Calculated properties

r2SCAN ΔSCF predicts that an In atom (with a share of the trapped electrons; neighbours O at 2.08, 2.12, 2.25 and 2.31 Å; nearest metal In at 2.93 Å; 2.76 Å from the defect) at interstitial H (charge -1; as a hydroxyl; nearest metals Zn at 2.4 Å, Ga at 2.5 Å, Ga at 2.6 Å, In at 2.8 Å and Ga at 2.8 Å) in In-Ga-Zn oxide (amorphous, 2:1:2 metal atomic ratio) (remark: not checked against measurements; a learned potential made the glass; the structure isn't a minimum in HSE06; it may ionize in a larger cell; metals trap two of the electrons, and in HSE06 such forms are almost never as stable as charge +1; includes a lasting rearrangement of the glass; without the cell's charged background, about 0.2 eV higher per unit of positive charge) has an In 3d chemical shift in binding energy, referenced to the average of all In sites in the defect-free film of -0.38 eV.
HSE06 gives O vacancy with 2 added H atoms near the amorphous HfO₂/amorphous InGa₃Zn₂O₈ interface (6.3 Å into the a-InGa₃Zn₂O₈ from interface 1) (remark: one site in one model; a nearby site is lower; a lower state of another sort isn't counted; a lower structure may be missing; the passivant doesn't stay bonded at the defect; the defect moves or rebonds away from this site; includes a wider rearrangement of the stack; not checked against measurements) a dissociation energy into 2 separate interstitial H atoms 4.9 Å into amorphous InGa₃Zn₂O₈ (positive if bound), Fermi level at the valence band maximum of amorphous InGa₃Zn₂O₈ of -0.36 eV and a binding energy of 2 H atoms relative to separate interstitials 4.9 Å into amorphous InGa₃Zn₂O₈ (positive if bound), Fermi level in the middle of the amorphous InGa₃Zn₂O₈ band gap of -0.36 eV.
one-shot HSE06 on r2SCAN+rVV10 orbitals and geometries gives a free-standing rutile (P42/mnm) TiO₂(100) slab with 6 cation layers (equilibrium in-plane lattice, per-area values based on the as-cut area, adsorbate-free) (remark: not checked against measurements; one-shot gaps come out too wide in this compound; the k-mesh can miss a band edge) a χ (bulk CBM, two-surface average) of 4.62 eV.
ωB97M-V//r2SCAN+rVV10 predicts that the reaction SiCl2(g) + H* → SiHCl2* (insertion in a surface bond) at a surface Si atom on H-covered Si(001)-2×1, with one C atom just under the site (2.36 nm² cell) (remark: not checked against measurements) has an activation energy from the adsorbed state of 0.58 eV, an apparent activation energy (TS relative to the separated reactants) of 0.12 eV, a reverse activation energy of 1.85 eV and an overall activation energy, largest rise from any state to a later one of 0.58 eV.